Computed values

Within r2SCAN, tetragonal MgAu$_2$O$_4$ (space group I4$_1$/a) is found to have a computed VBM–CBM gap of 1.86 eV.